Simulation summary

| Formula | Symmetry | System | Theory | Remark | Result |
|---|---|---|---|---|---|
| HfZrO4 (HZO) | Pc | Al–Ta defect pair (Al_Hf–Ta_Hf), polar orthorhombic phase, Hf and Zr in alternate (001) planes, charge -1, spin 1/2, about C1 symmetry, nucleus: Zr with 7 O at 2.08 to 2.29 Å, 3.39 Å from the atom with the most spin | DD-PBE0 on HSE06 geometries | hardly checked against measurements for such a metal; the isotropic part is numerically unsure by about 3 MHz; the isotropic part lacks core polarization | isotropic component of the ⁹¹Zr hyperfine tensor -6.17 MHz |
| amorphous Ga-Zn mixed oxide with a molar Ga-to-Zn ratio of 1:1 | - | O atom (bonded to 2 Ga and 2 Zn; 2.72 Å from the defect) at an O vacancy holding two H (charge 0; as two H on metals; the missing O was bonded to 2 Ga and 1 Zn; nearest metals Ga at 1.7 Å, Ga at 2.0 Å, Zn at 2.4 Å, Zn at 3.0 Å and Zn at 3.3 Å) | LAK on r2SCAN geometries | such values missed their lab check; a learned potential made the glass | ¹⁷O C_Q 4.09 MHz |
| diamond cubic silicon | - | S–Se defect pair (S_Si–Se_Si), net spin moment: 0 μB for charge +2, 1 μB for charge +1 | HISS | such values missed their lab check | vertical emission energy for radiative electron capture at charge state +2 0.34 eV; vertical absorption energy for exciting an electron from the defect at charge +1 to the conduction band 0.38 eV; vertical emission energy for recombination of a valence band hole with the defect in charge state +1 1.04 eV; vertical photoionization energy for hole emission from charge state +2 1.08 eV |
| amorphous In-Ga-Zn oxide (In:Ga:Zn = 3:2:1) | - | O atom (bonded to 2 In and 1 Ga; 3.56 Å from the defect) at an O vacancy holding two H (charge +2; as one H on metal and a hydroxyl; the missing O was bonded to 2 In and 1 Ga; nearest metals In at 2.0 Å, In at 2.1 Å, Ga at 2.8 Å, Ga at 3.0 Å and Ga at 3.4 Å) | DFT (r2SCAN) | such values missed their lab check; a learned potential made the glass | ¹⁷O C_Q -3.91 MHz; η (EFG) 0.21 |
| adsorbate-free (111) surface of CoSi2 with Si/Co/Si as its top three atomic layers | - | surface Si atom (bonded to 3 Co and 2 Si, and to Br and Ti of the adsorbate; 0.1 Å below the adsorbate-free surface's top heavy atom; one of 2 alike) beside intact adsorbed TiBr4, surface coverage 0.91 nm⁻² | RPBE ΔSCF on r2SCAN+rVV10 geometries | its lab check passed, but had no case like this; partly dissociated, with a bond stretched by over 18%; at best metastable, as a reacted form is lower | Si 2p3/2 core-level binding energy (CLBE, Fermi-level reference, aligned to one measured peak) 99.39 eV; Si 2p3/2 core-level shift with respect to the substrate line -0.11 eV |
| a-Ga2O3 | - | O atom (neighbours Ga at 1.84 Å (which has 5 O), Ga at 1.93 Å (5 O), Ga at 1.94 Å (5 O)), quenched sample no. 5, free of defects | DFT (r2SCAN) | not checked against measurements; a learned potential made the glass | initial-state O 1s core-level binding energy shift relative to the O average in the defect-free film -0.58 eV |
| a-InGaZnO4 (6.9 OH/nm²) | - | band of the Ga-O stretch of O bonded to Ga and Mo (mixed with the Mo-O stretch of O bonded to Ga and Mo; one mode per cell) at the reacting site before the step O-MoO2Cl* + H2O → O-MoO2(OH)* + HCl (earlier: MoO2Cl2 binds at O-H and loses Cl as HCl), 1.2 nm² surface cell | r2SCAN+rVV10 | not checked against measurements; one small patch, and a learned potential made the glass; less sure, as it couples to atoms that were held | IR band intensity per simulation cell (electric field along the surface normal) 5.5 km/mol |
| hydroxylated anatase TiO2(001) surface (4.7 terminal OH/nm²) | - | band of the Ti-O stretch of OH bonded to Ti (the lower in wavenumber of 2 such; 3 modes per cell), 1.3 nm² surface cell | r2SCAN+rVV10 | not checked against measurements; the real surface's full reconstruction is left out | IR band intensity per simulation cell (electric field along the surface normal) 42 km/mol |
| O-deficient site (V_O) with added S close to the a-HfO2/a-InGaZnO4 interface | - | in the amorphous HfO2, 5.7 Å away from interface 1 | DFT (r2SCAN) | one site in one model; a metastable level in HSE06; the passivant doesn't stay bonded at the defect; includes a wider rearrangement of the stack; its depth differs with its charge; the same calculation in HSE06 missed its lab check | +5/+4 CTL referenced to the VBM of amorphous InGaZnO4 1.44 eV |
| the aqueous cleavage of the Si-Br bond of Si(SiH3)3-Br (a cluster model of silicon after a halogen's etch) by H3PO4 | - | 3 further explicit waters, etchant at 1 mol/L, associative path | ωB97M-V/SMD//B3LYP-D4 | this method missed its lab check; the change with temperature is unreliable | ΔG‡ at 80 °C (maximum rise in G from the reactants or any prior minimum) 35.9 kJ/mol; log10 of the per-bond transition state theory rate in s⁻¹ at 80 °C in 1 M etchant 7.6; ΔG‡ at 160 °C (maximum rise in G from the reactants or any prior minimum) 51.5 kJ/mol; log10 of the per-bond transition state theory rate in s⁻¹ at 160 °C in 1 M etchant 6.7 |
| reaction of adsorbed Al(CH3)2Cl with adsorbed ZrF4 to adsorbed Al(CH3)2ClF and adsorbed ZrF3 on Al-terminated D0₂₃-ZrAl3(110) | - | - | r2SCAN+rVV10//rev-vdW-DF2 | this method puts whole depositions too far uphill | reaction energy for separately adsorbed reactants and products 0.70 eV |
| F_O at the 180° (21-30) domain wall in wurtzite ZnO | - | an IDB* broken by a kink at every 2.5 cells, which steps forward by shifting these kinks along, carrying one defect of charge +1 on every 89 Å² of wall | PBEsol on r2SCAN+rVV10 geometries | not checked against measurements; uncorrected for its images' field, which can attract the wall | Eb to the domain wall (positive if attractive) 0.148 eV; abs(ΔE) between the two domains 0.002 eV |
| O vacancy near the interface of orthorhombic HfO2(100) on amorphous Al2O3 | - | interface 1, depth 1.3 Å into a-Al2O3, 3 aluminum neighbors | hybrid DFT (HSE06) | one site in one model; shallow levels aren't counted; includes a wider rearrangement of the stack; a lower structure may be missing | stable charge state with the Fermi level at the VBM of orthorhombic HfO2 2 e; lowest-formation-energy charge state at the CBM of orthorhombic HfO2 0.00 e |
| Ge(100)-(2×1), with one Cl on each dimer atom, after replacing 6.3 Cl per nm² by F | - | 1.28 nm² cell | r2SCAN+rVV10 | from a provisional projection | mean ICOHP of the intact Ge–Ge back bonds before modification, for surface Ge bonded to 1 F of the added atoms -4.98 eV; ICOHP_avg,after of retained Ge–Ge back bonds for surface Ge coordinated by 1 added F -5.14 eV |
| clean TiN(100) | - | Si atom (bonded to 2 F, and to N of the surface) of intact adsorbed SiF2, surface coverage 0.86 nm⁻² | r2SCAN ΔSCF on r2SCAN+rVV10 geometries | not checked against measurements | work-function-corrected Si 2p3/2 binding energy shift vs. Si with 2 bonded F neighbours in SiF2 vapour (Φ of the adsorbate-free surface added) -6.06 eV; initial-state Si 2p3/2 binding energy shift (vs. Si bound to 2 F in gaseous SiF2, work function of the adsorbate-free surface added) -1.71 eV; final-state (FS) term of the Si 2p3/2 CLS (ref. Si bound to 2 F in SiF2 gas, adsorbate-free surface WF added) -4.35 eV |
| clean InN (11-20) | - | reaction GaCl3(g) → GaCl2* + Cl* (dissociative adsorption; GaCl2 goes to the In atom and Cl to the N atom) at two bonded surface atoms (bare In and bare N), 1.40 nm² supercell | RPBE//r2SCAN+rVV10 | not checked against measurements; other bonds change too | reaction energy ΔE, separated reactants → product -0.43 eV |
| A-type lanthanum oxide | - | substitutional Cr on the La site, net spin moment: 3 μB for charge 0, 4 μB for charge -1 | DFT (r2SCAN) | such values missed their lab check | lattice relaxation energy in charge state 0, starting from the relaxed structure of charge state -1 1.60 eV; lattice relaxation energy in charge state -1, starting from the relaxed structure of charge state 0 1.57 eV |
| antiparallel bilayer of H-WTe2 on ZrS2 sliding from AbC AcA to AbC BaB stacking | - | atomic planes listed from the bottom, A/B/C for anions, layers strained to share one in-plane unit cell | optB86b-vdW | not checked against measurements; rough, as the gap is nearly or fully closed; sensitive to the choice of valence shells | interlayer binding energy (in AbC AcA stacking) 25.69 meV/Å²; sliding barrier (out of AbC AcA stacking) 36.85 meV per unit cell; sliding barrier per area (out of AbC AcA stacking) 3.310 meV/Å²; interlayer sliding barrier, starting from the AbC BaB stacking 2.46 meV per unit cell; peak interlayer shear stress (out of AbC AcA stacking) 604 MPa |
| subsurface interstitial C under the Mo(111) surface | - | 1.9 C atoms/nm², most stable site 2.15 to 4.3 Å deep | RPBE on rescaled rev-vdW-DF2 geometries | the same calculation in rev-vdW-DF2 missed its lab check on pure metals | energy change on absorbing C from CH4(g) and releasing 2 H2(g) (negative if energetically favourable) 2.44 eV; ΔE vs. C(ads) 0.94 eV |
| freestanding (010)-oriented HfO2 thin film 6 cation layers thick, cut from the ferroelectric orthorhombic Pca2_1 phase | - | top and bottom surfaces each with 2 adsorbed NH3 per 26 Å² cell, polar direction c | r2SCAN+rVV10 | not checked against measurements | surface stress f along the 5.04 Å cell axis (f > 0 for tension) -1.82 N/m; surface stress f⊥ (perpendicular to the 5.04 Å cell edge, positive for tension) -0.41 N/m |
| amorphous mixed oxide of indium, gallium and zinc in the atomic proportions 2:3:1 | - | O atom (bonded to 2 Ga; to 2 In and 2 Ga without the defect; 2.70 Å from the defect) at an O vacancy with one H 2.9 Å away (charge -1; as H on metal; the missing O was bonded to 2 In and 2 Ga; the metals nearest to the vacant site are Zn at 0.9 Å, In at 2.2 Å, In at 2.4 Å, Ga at 2.6 Å and Zn at 3.4 Å) | LAK on r2SCAN geometries | such values missed their lab check; a learned potential made the glass; metals trap two of the electrons, and in HSE06 such forms are almost never as stable as charge +1 | ¹⁷O C_Q -3.94 MHz |
| wurtzite AlN(0001) thin-film capacitor with its top and bottom Nb(111) electrodes shorted together | - | 8 cation layers thick, bcc Nb strained to match the film, abrupt interfaces, single domain | LDA on r2SCAN+rVV10 geometries | the same calculation in r2SCAN+rVV10 missed its lab check; an electrode reconstructed; includes any change in the interface's bonding | electron barrier with polarization pointing away from the electrode minus that with it pointing toward the electrode -0.17 eV |
| amorphous In-Zn mixed oxide with a molar In-to-Zn ratio of 1:1 | - | hydroxyl's O at interstitial H (charge -1; with two electrons trapped on metals) | LAK on r2SCAN geometries | such values missed their lab check; a learned potential made the glass; most sites may ionize in a larger cell; some sites aren't minima in HSE06; most sites include a lasting rearrangement of the glass; most sites are probably less stable than at charge +1 | ¹⁷O quadrupole coupling constant magnitude C_Q averaged over the 7 sites where the ¹⁷O bonds to 3 In 5.67 MHz; mean absolute ¹⁷O NQCC (C_Q) for the 3 sites with a first coordination shell of 1 In and 2 Zn 5.67 MHz; ¹⁷O quadrupole coupling constant magnitude C_Q averaged over the 4 sites where the ¹⁷O bonds to 3 Zn 5.23 MHz |
| alpha-quartz silica | - | C–Na defect pair (C_O–Na_i), charge 0, spin 1/2, about C1 symmetry, nucleus: C with 3 Si at 1.82 to 1.85 Å, part of the defect and with the most spin | DD-PBE0 on HSE06 geometries | - | isotropic ¹³C hyperfine coupling constant 70.3 MHz; axial component b of the carbon-13 hyperfine tensor (A∥ = a + 2b) 69.1 MHz; spin-up minus spin-down electron count in the atom's Voronoi cell 0.837 electrons |
| elementary step CHCHCCHCCH* + * → CHCCHCCHC* + H* on Rh(100) | - | - | optB88-vdW//rev-vdW-DF2 | the same calculation in rev-vdW-DF2 missed its lab check | activation energy from the adsorbed reactant 0.76 eV |
| As vacancy near the HfO2/In-terminated InAs(001) interface | - | at 1.9 Å into InAs off interface 1, the cation-terminated InAs (001) upper face bordering HfO2, with bonds to 4 In | hybrid DFT (HSE06) | one site in one model; includes a wider rearrangement of the stack; not converged with the cell's size; this method missed its lab check | effective U for charge state 0 -0.26 eV; effective U for charge state -1 0.70 eV; effective U for charge state -2 -0.31 eV; effective U for charge state -3 0.95 eV |
| wurtzite aluminum nitride | - | substitutional Pt on the Al site, net spin moment: 2 μB for charge +1, 3 μB for charge 0 | HISS + one-dimensional multiphonon theory with HSE06 coupling | from an extrapolated curve; depends on where the coupling is taken; such values missed their lab check badly, and real capture can be far faster | σp (direct multiphonon, 300 K, q = 0) 6.7e-18 cm² |
| In-site-doped In2O3 (Ia-3) with [Nb]/([Nb] + [In]) = 1.56% (4.8×10²⁰ cm⁻³) | - | neutral dopants periodically arranged on sites of symmetry 2 with 6-fold oxygen coordination, undoped lattice constants from r2SCAN, SOC omitted | LAK on r2SCAN geometries | the same calculation in HSE06 missed its lab check | ΔEBM (pristine host, rigid-band model, equal electron density) 1.184 eV; rigid-band electron optical effective mass of the undoped host at equal carrier density 0.392 m0; unscreened plasma energy of the undoped host in the rigid-band approximation at the same electron concentration 1.83 eV |
| ligand redistribution SiBr4(g) + SiH2Cl2(g) → SiHBr3(g) + SiHBrCl2(g) | - | - | PBE0-D3(BJ)//ωB97X-D3(BJ) | not checked against measurements | enthalpy of activation at 298 K (singlet pathway, from separated reactants) 158.3 kJ/mol |
| B at the Σ17 (410)[001] symmetric tilt grain boundary in fcc Cu | - | interstitial, 1.26 solute atoms per nm² | DFT (r2SCAN) | - | smallest distance between an boron atom and any copper atom 2.12 Å; Bader partial charge on the B solute -0.36 e; normal expansion relative to the clean grain boundary 0.06 Å |
| gas-phase protolysis Pt(CH3)(NH2)2Cp + NH3 → Pt(NH2)3Cp + CH4 | - | - | ωB97M-V//ωB97X-D3(BJ) | - | quantum tunnelling correction factor at 100 °C from the Eckart model for the highest transition state 4.1; quantum tunnelling correction factor at 200 °C from the Eckart model for the highest transition state 2.2; quantum tunnelling correction factor at 300 °C from the Eckart model for the highest transition state 1.7; quantum tunnelling correction factor at 400 °C from the Eckart model for the highest transition state 1.4 |
| reaction AlH2(acac)* → AlH(acac)* + H* on Al-terminated Ni2Al3(10-11) | - | acac: acetylacetonate | harmonic transition-state theory on optB88-vdW//rev-vdW-DF2 | the same calculation in rev-vdW-DF2 missed its lab check on barriers; a bond is so stretched that an adsorbate may be little more than its pieces | log10(kf/s⁻¹) at 200 °C 9.1; log10(kf/s⁻¹) at 300 °C 9.8; log10(kf/s⁻¹) at 400 °C 10.4 |